gersdorffite (NiAsS) (P2$_{1}$3, no. 198), neutral nickel-site vacancy, 24-atom cell, from the pure elements
functional: MACE-MPA-0 (machine-learned potential)
formation energy: 1.71 eV

Nb$_{2}$MoReSe$_{8}$ (niobium molybdenum rhenium selenide) (Pmm2, no. 25), neutral rhenium on the niobium site (site 2 of 2), 24-atom cell, from the pure elements
functional: MS-B86bl
remark: doubtful: it includes the strain energy of another functional's geometry
formation energy: 1.14 eV

SrIrIn$_{6}$ intermetallic (Pmma, no. 51), neutral iridium-site vacancy, 32-atom cell, from the pure elements
functional: PBEsol
formation energy: 1.13 eV

NbPt$_{3}$ intermetallic (I4/mmm, no. 139), neutral niobium-site vacancy, 36-atom cell, Pt-rich
functional: PBEsol
formation energy: 0.90 eV

Sr3Cu2Ge3 (Cmcm), neutral Ge interstitial, 32-atom cell, from the pure elements
functional: optB88-vdW
remark: doubtful: it includes the strain energy of another functional's geometry
formation energy: 0.47 eV

Pb4S3Se (Cmmm), neutral Se vacancy, 32-atom cell, from the pure elements
functional: HSE06
remark: doubtful: it includes the strain energy of another functional's geometry
formation energy: 2.43 eV

MgAl$_{2}$Se$_{4}$ (magnesium aluminum selenide) (P$\bar{4}$2m, no. 111), neutral selenium on the magnesium site, 28-atom cell, from the pure elements
functional: HSE06
remark: doubtful: it includes the strain energy of another functional's geometry
formation energy: 4.26 eV

Au3Al2 (R-3m), neutral Au vacancy (12-fold site), 35-atom cell, Au-rich
functional: r²SCAN+SOC
remark: doubtful: it includes the strain energy of another functional's geometry
formation energy: 0.79 eV

K$_{3}$Ta$_{2}$PbO$_{9}$ (potassium tantalum lead oxide) (P$\bar{3}$m1, no. 164), neutral tantalum self-interstitial, 30-atom cell, from the pure elements
functional: TM
remark: doubtful: it includes the strain energy of another functional's geometry
formation energy: -3.81 eV

ScNb2Rh9 (P4/mmm), neutral Nb-on-Sc antisite, 48-atom cell, from the pure elements
functional: r²SCAN+SOC
remark: doubtful: it includes the strain energy of another functional's geometry
formation energy: 0.14 eV

Zr$_{3}$PbO$_{8}$ (zirconium lead oxide) (I$\bar{4}$2m, no. 121), neutral oxygen-site vacancy (4-fold site), 24-atom cell, from the pure elements
functional: SevenNet-0+D3(BJ) (machine-learned potential)
formation energy: 1.38 eV

Y8GeSe3S3 (R-3m), neutral S vacancy, 30-atom cell, from the pure elements
functional: HSE06
remark: doubtful: it includes the strain energy of another functional's geometry
formation energy: 4.75 eV

MgMnPd$_{14}$ intermetallic (P4/mmm, no. 123), neutral palladium-site vacancy (site 5 of 5), 32-atom cell, from the pure elements
functional: PBEsol
formation energy: 1.57 eV

VRuMo2O10 (P4), neutral B interstitial, 28-atom cell, from the pure elements
functional: r2SCAN
remark: doubtful
formation energy: -1.41 eV

NbRu$_{2}$Pt intermetallic (P4/mmm, no. 123), neutral platinum on the niobium site, 32-atom cell, from the pure elements
functional: r2SCAN
formation energy: 2.62 eV

CrIr$_{2}$Rh intermetallic (I$\bar{4}$m2, no. 119), neutral rhodium-site vacancy, 32-atom cell, from the pure elements
functional: MACE-MPA-0 (machine-learned potential)
formation energy: 2.37 eV

Y2RhCoC (P4/mmm), neutral Co vacancy, 30-atom cell, from the pure elements
functional: HSE06
remark: doubtful: it includes the strain energy of another functional's geometry
formation energy: 2.48 eV

Mg$_{4}$Ni$_{5}$Sn$_{6}$ intermetallic (Cm, no. 8), neutral magnesium-site vacancy (site 3 of 4), 45-atom cell, from the pure elements
functional: HSE06
remark: doubtful: it includes the strain energy of another functional's geometry
formation energy: 2.23 eV

SrPt$_{2}$Zn$_{4}$ intermetallic (P4$_{2}$/mnm, no. 136), neutral platinum-site vacancy, 28-atom cell, from the pure elements
functional: AM05
remark: doubtful: it includes the strain energy of another functional's geometry
formation energy: 2.01 eV

Hf$_{2}$Pt$_{3}$Pd$_{3}$ intermetallic (P6$_{3}$/mmc, no. 194), neutral hafnium-site vacancy (site 1 of 2), 32-atom cell, from the pure elements
functional: mBEEF
remark: doubtful: it includes the strain energy of another functional's geometry
formation energy: 6.63 eV

MgLa$_{2}$YCo intermetallic (P4/mmm, no. 123), neutral yttrium-site vacancy, 30-atom cell, from the pure elements
functional: HSE06
remark: doubtful: it includes the strain energy of another functional's geometry
formation energy: 1.91 eV

CdZnO2 (P3m1), neutral O vacancy (site 4 of 6), 36-atom cell, from the pure elements
functional: LDA
remark: doubtful: it includes the strain energy of another functional's geometry
formation energy: 4.40 eV

BaAu4In6 (P-6m2), neutral Au vacancy (8-fold site), 33-atom cell, from the pure elements
functional: r2SCAN
remark: doubtful
formation energy: 0.96 eV

Y$_{3}$Rh$_{9}$Sn$_{3}$Si$_{2}$ (yttrium rhodium tin silicide) (P$\bar{6}$2m, no. 189), neutral silicon-site vacancy, 34-atom cell, from the pure elements
functional: r2SCAN
formation energy: 3.20 eV